Computed values

AgCl6CoRb2 (space group P4/mmm, no. 123); r2SCAN+U+rVV10; formation energy per atom -1.4 eV/atom
Fe2Ir (space group I41/amd); r2SCAN; formation energy per atom -0.1 eV/atom
tetragonal TlInTe2 (space group I4/mcm); PBE; formation energy per atom -0.4 eV/atom
Al5Na3O9 (space group P-3m1, no. 164); r2SCAN; formation energy per atom -2.9 eV/atom
H6LiReSr2 (space group Fm-3m, no. 225); PBE; formation energy per atom -0.4 eV/atom
AlFe4GeSc3 (space group I212121, no. 24); r2SCAN; formation energy per atom -0.4 eV/atom
CoO3V (space group Cmcm, no. 63); r2SCAN; formation energy per atom -2.0 eV/atom
Rb2RaF4 (space group Pbam); r2SCAN; formation energy per atom -3.3 eV/atom
LiMg2AlSe4 (space group Pmn21); r2SCANh; formation energy per atom -1.4 eV/atom
Ca2MoO6Y (space group P21/c, no. 14); r2SCAN+U; formation energy per atom -3.1 eV/atom
B3Ni2Y (space group I4/mmm, no. 139); r2SCAN; formation energy per atom -0.4 eV/atom
Ga2KMnO5 (space group C2/m, no. 12); r2SCAN+U; formation energy per atom -2.0 eV/atom
Br8I4Na3Y3 (space group P2/m, no. 10); PBE; formation energy per atom -1.7 eV/atom
Ba3OSi (space group Pnma, no. 62); PBE; formation energy per atom -1.2 eV/atom
BeBiI4 (space group P422, no. 89); r2SCAN+rVV10; formation energy per atom -0.5 eV/atom
BiFeO6Sr2 (space group R32, no. 155); r2SCAN+U; formation energy per atom -2.2 eV/atom
O5Ra2Tl2 (space group Cc, no. 9); r2SCAN; formation energy per atom -1.7 eV/atom
AsAuLa (space group Pnma, no. 62), no spin; r2SCAN; formation energy per atom -1.0 eV/atom
GeS2Zn (space group P63mc, no. 186); r2SCAN; formation energy per atom -0.5 eV/atom
MnTeO3 (space group P63mc); r2SCAN+U; formation energy per atom -1.5 eV/atom
LaPS2Si (space group Cc, no. 9); r2SCAN; formation energy per atom -1.4 eV/atom
AuCsS2 (space group P2/c, no. 13); r2SCAN; formation energy per atom -0.7 eV/atom
Rb2PdP2 (space group Cmcm); PBE; formation energy per atom -0.5 eV/atom
Na3S4Sb (space group Cmc21, no. 36); PBE; formation energy per atom -0.8 eV/atom
As2BeK2Rb2 (space group R-3m, no. 166); r2SCAN+rVV10; formation energy per atom -0.5 eV/atom
Ba3BeMn2O6 (space group C2, no. 5); r2SCAN; formation energy per atom -2.5 eV/atom
YCoB4 (space group Imma); r2SCAN; formation energy per atom -0.5 eV/atom
GePtY (space group Cmc21, no. 36); r2SCAN; formation energy per atom -1.2 eV/atom
Li3Rh2Si2 (space group I-43m); r2SCAN; formation energy per atom -0.7 eV/atom
As2SeS2 (space group C2); r2SCAN+rVV10; formation energy per atom -0.2 eV/atom
F6HgK2Pd (space group R-3, no. 148); r2SCAN; formation energy per atom -2.1 eV/atom
Pb3Se4Tl (space group Pm-3m, no. 221); r2SCAN; formation energy per atom -0.6 eV/atom